At the RPBE//rev-vdW-DF2 level, the elementary step CNH2* → CNH* + H* on β-Mo2N(001) (Mo/N termination) (remark: not checked against measurements; the program warned about an electronic state) shows a ΔE of reaction with adsorbates at infinite separation of 0.13 eV.

According to ωB97M-V//ωB97X-D3(BJ), the gas-phase dissociation Ta(NEt)Cl3⁻ → TaCl3 + NEt⁻ (remark: not checked against measurements; a ground state's spin is unsure; spin-contaminated) has a ΔE_diss(0 K) of 6.96 eV.

At the optB88-vdW//r2SCAN+rVV10 level, tricarbonyl(trimethylenemethane)ruthenium adsorbed on amorphous Ta2O5 surface with an OH density of 4.7 nm⁻² (1.27 nm² periodic slab model) (remark: not checked against measurements; one patch of a glass that a learned potential made; the slab has a lower form) shows an adsorption energy of the intact molecule, negative when bound of -1.06 eV.

According to HISS, Sb on Ge's site next to a vacancy of Ge in diamond-cubic Ge in Fd-3m (net spin 1 μB at charge 0 and 2 μB at charge -1) (remark: the spin is unsure) has a configuration-coordinate difference ΔQ between the q = 0 and q = -1 equilibrium geometries of 4.41 amu^½ Å and a maximum atomic displacement between charge states 0 and -1 of 0.23 Å.